| compound | functional | Sn-N distance (new bond, first product) [Å] | MBO of the newly formed Sn–N bond in product 1 | Hirshfeld atomic charge of tin in product 1 [e] | H-C bond length in the second product (bond formed by the reaction) [Å] | Mayer bond order (MBO) of the newly formed H–C bond in the second product |
|---|---|---|---|---|---|---|
| gas-phase proton-transfer reaction Sn(CH3)3(NH2) + NH3 → Sn(CH3)2(NH2)2 + CH4 | ωB97X-D3(BJ) | 2.03 | 0.95 | 0.60 | 1.10 | 1.00 |